{"compound": "rubidium cadmium tin chloride Rb₂CdSnCl₆", "space_group": "R3̄, no. 148", "method": "r²SCAN", "formation energy [eV/atom]": -1.67}
{"compound": "VHf₂Se₄S₂", "space_group": "C2/m, no. 12", "method": "LDA", "remark": "doubtful: it includes the strain energy of another functional's geometry", "formation energy [eV/atom]": -1.25}
{"compound": "Sr4AlGa5", "space_group": "Amm2", "method": "HSE", "formation energy [eV/atom]": -0.44}
{"compound": "hafnium iridium germanide HfIrGe", "space_group": "P6₃mc, no. 186", "method": "r2SCAN+SOC", "remark": "doubtful: it includes the strain energy of another functional's geometry", "formation energy [eV/atom]": -0.81}